With HSE, we obtain for the (110) surface plane of Ni1 Pt1 Sc1 Sn1 (F-43m, cubic) (6.8 Å thin film) a DOS near EF (about ±0.2 eV) of 0.386 states/eV per atom.
Calculations on Co3Pd (P63/mmc) with r²SCAN yield a DOS near EF (about ±0.2 eV) of 0.542 states/eV per atom, a spin polarization near the Fermi level of -51.49 % and a maximum local spin moment of 2.028 μB.
Calculations on Al1 Mg1 Pt2 (P4/mmm, tetragonal) with OFR2 yield a DOS near EF (about ±0.2 eV) of 0.267 states/eV per atom and a Fermi-surface average of vF of 7.314 10⁵ m/s.
With WC, we obtain for a (110) slab of Au2 Ni1 Zn1 (about 8 Å thick, with palladium in place of the outermost gold) (remark: doubtful) a DOS near EF (about ±0.2 eV) of 0.607 states/eV per atom.
Calculations on the (110) surface of Y3Au4Ga2 (C2/m) (8.2 Å film) with optB88-vdW yield a DOS near EF (about ±0.2 eV) of 0.676 states/eV per atom.
With EV93, we obtain for the (010) surface plane of Ag2 Au6 Ge1 (Cmmm, orthorhombic) (14.1 Å thin film) a DOS near EF (about ±0.2 eV) of 0.355 states/eV per atom.
With GGA-PBEsol, we obtain for the (110) surface plane of Al3 Zr2 (P4/m, tetragonal) (14.0 Å thin film) a DOS near EF (about ±0.2 eV) of 0.683 states/eV per atom.
With r2SCAN+rVV10, we obtain for Hf1 S6 V1 Zr1 (R3, rhombohedral) (remark: doubtful: the cells may be in different spin or electronic states, so their differences needn't come from the stated change) a DOS near EF (about ±0.2 eV) of 0.526 states/eV per atom, a spin polarization near the Fermi level of 97.61 % and a maximum local spin moment of 1.228 μB.
Calculations on Hf2 N4 Ti1 V1 (R-3m, rhombohedral) with GGA-PBEsol yield a DOS near EF (about ±0.2 eV) of 0.472 states/eV per atom, a G_Hill of 174.2 GPa, a polycrystalline Young's modulus (Hill) of 434.2 GPa, an elastic modulus C11 of 497.4 GPa, an elastic modulus C12 of 160.3 GPa and an elastic modulus C13 of 193.5 GPa.
With HSE, we obtain for a (100) film of FePt2Ni (about 9 Å thick, with Co for the outermost Fe) a DOS near EF (about ±0.2 eV) of 0.325 states/eV per atom, a spin polarization near the Fermi level of -22.57 % and a maximum local spin moment of 3.652 μB.
With GGA-PBEsol, we obtain for the (100) surface plane of La2 S2 Sc1 Te2 (I4/mmm, tetragonal) (4.8 Å thin film) a DOS near EF (about ±0.2 eV) of 0.863 states/eV per atom.
With HSE, we obtain for Au2 Ba3 Ge4 (C2/m, monoclinic) a DOS near EF (about ±0.2 eV) of 0.467 states/eV per atom.
With r2SCAN+SOC, we obtain for Al1 Au6 La2 (P-3m1, trigonal) a DOS near EF (about ±0.2 eV) of 0.417 states/eV per atom.
With GGA-PBEsol, we obtain for the (10-10) surface plane of Co5 Fe6 Ni1 (P-3m1, trigonal) (10.3 Å thin film) a DOS near EF (about ±0.2 eV) of 0.884 states/eV per atom and a spin polarization near the Fermi level of -60.34 %.
With GGA-PBEsol, we obtain for a (101) slab of Al5 Co2 Ni2 Pt1 (thickness t ≈ 8 Å (ordered-cell indices), Si substitution at the outermost Al sites) a DOS near EF (about ±0.2 eV) of 0.680 states/eV per atom, a spin polarization near the Fermi level of -12.82 % and a maximum local spin moment of 1.004 μB.
Calculations on the (110) surface plane of Ga1 O1 Sc3 (Cmcm, orthorhombic) (6.4 Å thin film) with r2SCAN+D3(BJ)-ATM yield a DOS near EF (about ±0.2 eV) of 0.948 states/eV per atom.